Calculated properties

## ligand redistribution GeH(CH3)3(g) + Al(CH3)3(g) → Ge(CH3)4(g) + AlH(CH3)2(g)
ωB97M-V//ωB97X-D3(BJ) results
ratio of the Eckart tunneling-corrected to the uncorrected rate constant for the highest TS at 100 °C: 1
ratio of the Eckart tunneling-corrected to the uncorrected rate constant for the highest TS at 200 °C: 1
ratio of the Eckart tunneling-corrected to the uncorrected rate constant for the highest TS at 300 °C: 1
ratio of the Eckart tunneling-corrected to the uncorrected rate constant for the highest TS at 400 °C: 1